Calculated properties

When a Si atom (bonded to N and 3 C; one of 2 alike) of intact adsorbed SiMe3(NHSiMe3) on hydroxyl-covered monoclinic ZrO2(-111) with a bridging OH density of 4.5 × 10¹⁴ cm⁻² (at a coverage of 0.75/nm²) is calculated with HSE06 ΔSCF on r2SCAN+rVV10 geometries (remark: its lab check passed, but had no case like this; a bond of the surface opens), the EB(Si 2p3/2) (adsorbate-free surface E_vac = 0, calibrated to one experimental line) is 105.64 eV.
We ran r2SCAN on heavily germanium-doped GaN (P63mc, 2.78% of the nitrogen replaced, 1.2×10²¹ dopant atoms/cm³) (periodic neutral impurities, r2SCAN lattice of the undoped host, spin-orbit coupling neglected) (remark: not checked against measurements; the valence band edge is ill-defined) and found that its theoretical mean energy of the lowest minority-spin impurity band in the gap (above the valence band edge) is 0.86 eV, its theoretical bottom of the lowest minority-spin impurity band in the gap (above the valence band edge) is 0.67 eV, its theoretical top of the lowest minority-spin impurity band in the gap (above the valence band edge) is 1.51 eV, its occupied fraction of the lowest minority-spin defect band inside the band gap is 94 %, its share on Ge of the lowest minority-spin impurity band in the gap is 30 % and its projection of the lowest minority-spin in-gap impurity band onto the atoms adjacent to Ge is 26 %.
When an interstitial O2 molecule in amorphous In-Ga-Zn oxide (In:Ga:Zn = 2:1:2) is calculated with HSE06 (relaxed in HSE06) (remark: a learned potential made the glass; not checked against measurements, and a related check on crystals missed), the standard deviation among sites neighboring voids of the 0/-2 charge-state transition level is 0.21 eV, the standard deviation among sites neighboring voids of the 0/-1 charge-state transition level is 0.20 eV and the standard deviation among sites neighboring voids of the -1/-2 charge-state transition level is 0.24 eV.
We ran ωB97M-V//ωB97X-D3(BJ) on the gas-phase dissociation BCl2(SMe)⁺ → BCl2⁺ + SMe (remark: not checked against measurements) and found that its ΔE_diss(0 K) is 2.14 eV.
When HCO* → CO* + H* on Co/Si-terminated CoSi(100) is calculated with harmonic transition-state theory on r2SCAN+rVV10//rev-vdW-DF2 (remark: the same calculation in rev-vdW-DF2 missed its lab check on barriers; the saddle is mainly another motion than the bond's breaking; the slab's lower magnetic state isn't used), the 200 °C forward rate constant, log10(k/s⁻¹) is 7.5, the 300 °C forward rate constant, log10(k/s⁻¹) is 8.6, the 400 °C forward rate constant, log10(k/s⁻¹) is 9.4 and the log10(k_rev/s⁻¹) at 300 °C, per site at unit coverages is -0.4.
We ran transition-state theory on RPBE//r2SCAN+rVV10 on the reaction H2(g) + CH3* → H* + CH4(g) (exchange with a surface group; the molecule's H atom bonds to the surface group's C atom, and the rest of the molecule stays on the surface) at a surface Ga atom on otherwise adsorbate-free GaAs(110) surface (with an H-terminated As neighbour, 1.35 nm² supercell) (remark: not checked against measurements) and found that its log10 of the number of barrier crossings per second per free site from the gas at 1 Torr, 400 °C is -8.3, its log10 of the number of barrier crossings per second per free site from the gas at 1 Torr, 550 °C is -6.2 and its log10 of the number of barrier crossings per second per free site from the gas at 1 Torr, 700 °C is -4.7.
When the gas-phase dissociative electron attachment e⁻ + SnCl2(OEt) → SnCl(OEt)⁻ + Cl is calculated with r2SCAN-D4//ωB97X-D3(BJ) (remark: not checked against measurements), the thermochemical onset at 0 K is 0.87 eV.
We ran B3LYP-D4/C-PCM on the second transition state in the aqueous cleavage of the Si-O bond of Si(CH3)(OH)2-OSiH3 (a cluster model of a low-k organosilicate) by HF2⁻ (3 further explicit waters, etchant at 1 mol/L, associative path; at this point: Si-O breaks and H transfer) and found that its Si–O(leaving group) distance is 1.952 Å and its magnitude of the imaginary wavenumber is 168 1/cm.
When the isolated neutral Rb–Sn diatomic system (head-on approach along the lowest potential curve found, at the stated c.m. energy) is calculated with scalar-relativistic r2SCAN (remark: not checked against measurements), the minimum approach distance at an energy of 1 eV is 2.400 Å, the minimum approach distance at an energy of 3 eV is 2.191 Å, the minimum approach distance at an energy of 10 eV is 1.855 Å, the minimum approach distance at an energy of 30 eV is 1.542 Å, the minimum approach distance at an energy of 100 eV is 1.208 Å and the minimum approach distance at an energy of 300 eV is 0.936 Å.
We ran PBEsol ΔSCF on r2SCAN+rVV10 geometries on a surface N atom (bonded to 2 H and Al, and to Hf of the adsorbate; donating 2 H bonds to N; level with the adsorbate-free surface's top heavy atom) beside the adsorbed product of the step N-H* + N-Hf(NH2)3* → (N)2Hf(NH2)2* + NH3 (earlier: HfCl4 binds at N-H and loses Cl as HCl, then NH3 replaces the grafted group's Cl with NH2, releasing HCl (three times)) on AlN(10-10) fully covered with Al-NH2 and N-H groups (one NH2 per top Al, one H per top N) (at a coverage of 1.08/nm²) (remark: its lab check passed, but had no case like this; the product may have lower forms) and found that its EB(N 1s) (adsorbate-free surface E_vac = 0, calibrated to one experimental line) is 402.28 eV and its N 1s BE shift from the substrate signal is 1.34 eV.
We ran ωB97M-V//ωB97X-D3(BJ) on the gas-phase dissociation Al(nPr)Cl2⁻ → Al(nPr)Cl + Cl⁻ (remark: not checked against measurements) and found that its ΔE_diss(0 K) is 2.30 eV.
When a Sb-for-B substitution in cubic BN is calculated with HSE06, the no-phonon line energy for hole trapping by the defect in charge state +1 is 3.92 eV, the reorganisation energy λ for hole capture by a centre of charge +1 is 0.99 eV, the avg. phonon energy (h⁺ capture at q = +1) is 108 meV, the S (Huang–Rhys, lower bound) for h⁺ capture at q = +1 is 9.1, the classical NMP hole-capture barrier (initial charge state +1) is 2.19 eV and the peak emission energy Eem for hole capture at charge +1 (if radiative) is 2.94 eV.
We ran r2SCAN+rVV10 on fluorinated bixbyite In2O3(111), with 3.4 bridging F per nm², after adsorbing 1.1 HF per nm² (1.78 nm² cell) (remark: a rebuilt layer, which a real surface needn't reach) and found that its average Bader charge on added H atoms coordinated to 1 O is 0.62 e and its average H-O distance for added H with 1 bonded O neighbors is 0.980 Å.
We ran rev-vdW-DF2 on solid Cr(C6H6)(CO)3 (molecular crystal, space group P21/m, 2 formula units per primitive cell) (remark: this method missed its lab check on differences between like compounds; this functional's sublimation energies depend on the pseudopotentials) and found that its static energy of sublimation ΔE_sub, phonons and molecular vibrations excluded is 101.2 kJ mol⁻¹, its ΔH_subl at T = 298 K is 94.9 kJ mol⁻¹, its cohesive energy of the crystal relative to unrelaxed molecules is 104.7 kJ mol⁻¹ and its energy change upon gas-phase geometry optimization of a molecule extracted from the crystal is -3.5 kJ mol⁻¹.
When a free-standing 0.51 nm thick (10-10) film of TaN (P-6m2) (asymmetric slab of 4 atomic layers, Ta-terminated top surface, T = 300 K, transport along [0001]) is calculated with PBEsol + non-self-consistent spin-orbit coupling on rescaled r2SCAN geometries (remark: not checked against measurements; a lower magnetic state may have been missed), the Sharvin conductance per unit width is 4.28 G₀/nm, the G_ballistic/A is 0.655 ×10¹⁵ S/m², the ballistic conductance per area normalized to the bulk value is 44.0 and the CRTA conductivity divided by the bulk value at identical τ is 43.9.
When the reaction GeH3CH3(g) → GeH2CH3* + H* (dissociative adsorption) at two neighbouring rebonded atoms at a step's foot (bare Si and bare Si) on stepped Si(001)-(2×1) with rebonded SB steps, H-terminated except at the reaction site (A = 4.73 nm² per surface cell) is calculated with transition-state theory on r2SCAN+rVV10 (remark: this method missed its lab check on barriers), the log10 of the number of barrier crossings per second per free site from the gas at 1 Torr, 400 °C is 3.7, the log10 of the number of barrier crossings per second per free site from the gas at 1 Torr, 600 °C is 3.4, the log10 of the number of barrier crossings per second per free site from the gas at 1 Torr, 800 °C is 3.2, the log10 of the number of barrier crossings per second per free site from the gas at 1 Torr, 1000 °C is 3.1, the log10 of the rate constant in s⁻¹ from the adsorbed state at 400 °C is 11.8 and the log10 of the rate constant in s⁻¹ from the adsorbed state at 600 °C is 11.9.
We ran optB88-vdW//rev-vdW-DF2 on the reaction CFC(O)O* → CC(O)O* + F* on Ru(0001) (remark: not checked against measurements) and found that its surface reaction energy ΔE, each adsorbate in its own cell is -0.96 eV.
When Si DB with Si_2O backbonding near the interface of HfO2/SiO2/Si(001) (0.5 Å into the Si from interface 4, the lower (001) face of Si against SiO2, total charge -1, reaction: Si-H + H in a bond of the channel → bare Si + H2) is calculated with HSE06 + transition-state theory with a kT/h prefactor (remark: one path at one site in one model; the bonds that change differ from those named; the products have a lower arrangement; this method missed its lab check), the log10 kr (s⁻¹, ZPE-corrected, T = 125 °C) is 4.9 and the log10 kr (s⁻¹, ZPE-corrected, T = 400 °C) is 8.4.
When SiF3-H oxidation at the Si-H bond (oxidant: AcOOH, solvent: water) (multistep oxidation in 1 M etchant with 3 extra explicit solvent waters) is calculated with ωB97M-V/SMD//B3LYP-D4 (remark: this method missed its lab check), the reactant-complex free energy at 25 °C, referenced to the free reactants is 28.7 kJ mol⁻¹, the Gibbs free energy of the first transition state (Si-O bond formation and H transfer) relative to the separated reactants at 25 °C is 29.2 kJ mol⁻¹, the ΔG(INT) vs. separated reactants (adduct, 25 °C) is 20.3 kJ mol⁻¹ and the ΔG(separated reactants → product complex) at 25 °C is -436.8 kJ mol⁻¹.
We ran HSE06 on r2SCAN geometries on an O atom (neighbours Ga at 1.81 Å (which has 4 O), In at 2.12 Å (5 O), In at 2.16 Å (5 O); 3.39 Å from the defect) at an O vacancy (charge 0; the missing O was bonded to 4 In; nearest metals In at 1.9 Å, In at 2.1 Å, In at 2.3 Å, In at 3.0 Å and Ga at 3.2 Å) in a-InGaO (In:Ga = 3:1) (remark: such values missed their lab check; a learned potential made the glass; it may ionize in a larger cell) and found that its ¹⁷O quadrupolar coupling constant C_Q is 5.57 MHz and its EFG asymmetry parameter η is 0.22.
When Sc on In's site in zinc-blende InAs (F-43m) (neutral, 1e20 defects/cm³) is calculated with HSE06 (partly with r2SCAN force constants) + T-matrix and Boltzmann transport (remark: the same calculation in r2SCAN missed its lab check), the κph at T = 200 K is 23.8 W/m·K, the κph at T = 400 K is 13.2 W/m·K and the κph at T = 600 K is 8.94 W/m·K.
When wz-AlN with a cation-site Sc concentration of 29.2% (fully relaxed Al34Sc14N48 supercell, one special quasi-random structure) is calculated with r2SCAN (remark: the same calculation in r2SCAN+rVV10 missed its lab check), the high-frequency relative permittivity ε∞ perpendicular to c is 4.86 and the ion-clamped dielectric constant parallel to c is 5.08.
We ran transition-state theory with Eckart tunneling on PBE0-D3(BJ)//ωB97X-D3(BJ) on the gas-phase ligand exchange SiCl4 + BH3 → SiHCl3 + BH2Cl (remark: not checked against measurements) and found that its log10 of the high-pressure-limit rate constant (cm³ molecule⁻¹ s⁻¹) at 100 °C is -18.8, its log10 of the high-pressure-limit rate constant (cm³ molecule⁻¹ s⁻¹) at 200 °C is -17.5, its log10 of the high-pressure-limit rate constant (cm³ molecule⁻¹ s⁻¹) at 300 °C is -16.7 and its log10 of the high-pressure-limit rate constant (cm³ molecule⁻¹ s⁻¹) at 400 °C is -16.1.
We ran HSE06 on P_S in free-standing monolayer Janus 2H-WSSe (remark: such values missed their lab check) and found that its acceptor ionization energy (0/-) is 0.76 eV, its (0/-) level's depth below the conduction band minimum is 1.48 eV and its (0/-1) transition level referenced to vacuum is -5.05 eV.